DFT results

PBEsol run on orthorhombic LuSc₃S₃O₄ (Amm2) (remark: doubtful: the cell and its end members may not have kept one structure) finished: mixing enthalpy with respect to Amm2 Lu₄S₃O₄ and Amm2 Sc₄S₃O₄ = 16.24 meV per atom